DFT results

Task: estimate the HSE06 on r2SCAN geometries result for a Ga atom (bonded to 4 O at 1.80 to 1.91 Å) in amorphous InGaZnO4 of low density (4.75 g/cm³) (defect-free, quenched sample 2) (remark: such values missed their lab check; a learned potential made the glass).
Answer: ⁷¹Ga quadrupolar coupling constant C_Q -20.9 MHz